First-principles data

We ran N12-SX on Rb2TeSe2 (space group Cmc2_1, orthorhombic) and found that its calculated band gap is 1.62 eV.
When Ca2RhIn3 (space group P6_3/mmc, hexagonal) is calculated with DFT-PBEsol, the bulk modulus is 67 GPa.
When In2Ga3AsSb4 (space group Imm2, orthorhombic) is calculated with HSE03, the calculated band gap is 0.18 eV.
When the (1 0 0) surface of AcZnAsO (space group P4/nmm, tetragonal) (8.3 Å thick) is calculated with TASK, the calculated smallest direct gap is 1.945 eV.
We ran DFT-HSE06 on a Co atom occupying a Ni lattice site (Co_Ni) in Cr2NiB2 (space group Immm, orthorhombic) (1 of 7 replaced) and found that its substitution energy is 0.53 eV.
We ran DFT-HSE06 on a neutral P vacancy defect (Vac_P) (next to 3 Mo, 2 Nb and 1 Ta) in TaNbMoP3 (space group Cm, monoclinic) (36-atom cell, μ_i = μ_i(pure element)) (remark: doubtful: it includes the strain energy of another functional's geometry) and found that its formation energy is 4.08 eV.
When NbFeIr2 (space group P4/mmm, tetragonal) is calculated with DFT-r2SCAN, the lattice constant a is 3.940 Å and the lattice constant c is 3.733 Å.
When TaW2MoN4 (space group P-6m2, hexagonal) is calculated with DFT-PBEsol, the lowest optical phonon at the zone centre (negative if imaginary) is 93.55 cm⁻¹.